First-principles data

PBE+D3 gives BiSb₃STe₂Se₃ (Cm) (remark: doubtful: it includes the strain energy of another functional's geometry) an energy of mixing from BiSb3STe5 and BiSb3SSe5 in the Cm structure of 13.14 meV/atom.
PBE+D3(BJ) gives BiSb₃STeSe₄ (Cm) (remark: doubtful: the cell and its end members may not have kept one structure) an energy of mixing from BiSb3STe5 and BiSb3SSe5 in the Cm structure of -2.307 meV/atom.